Simulation summary

Ca2IrO6Sn (P2_1/c, No. 14)
functional: r²SCAN
V/N: 11.9 Å³ per atom

OSeSrZn (P6_3mc, No. 186), temperature: 600, bands: hse06, carriers: holes, doping: 19
functional: strained cells' levels (r²SCAN, without spin-orbit coupling)
deformation potential E_def of the valence band: 2.6 eV

Al2SSe2 (Cc, No. 9)
functional: HSE06
calculated smallest direct gap: 3.68 eV

AlB6O18ScSr6 (R-3, No. 148)
functional: r²SCAN0
high-frequency dielectric constant ε∞: 2.88
frequency of the lowest Γ-point optical mode: 107 cm⁻¹
maximum zone-center phonon frequency with LO-TO splitting: 1405 cm⁻¹

GeIr2Y2 (C2/c, No. 15)
functional: Ziman's formula (on r²SCAN's electron-phonon coupling, with PBEsol's spin-orbit correction)
r2SCAN phonon-limited temperature coefficient of resistivity α at 300 K with any correction for spin-orbit coupling: 0.347 % per K

AuBa2Cd5 (Cmcm, No. 63)
functional: r²SCAN
enthalpy of formation: -0.41 eV/atom

Ni7Ta3 (C2/m, No. 12)
functional: r²SCAN+rVV10
shear modulus: 88 GPa
elastic modulus (E): 237 GPa

vacancy-ordered double perovskite cesium hexachlorotungstate(IV) (Fm-3m, No. 225)
functional: r²SCAN+rVV10
theoretical density: 4.17 g cm⁻³
formation energy ΔEcp relative to the most competing phases: -56 meV/atom
atomisation energy per atom: 3.76 eV/atom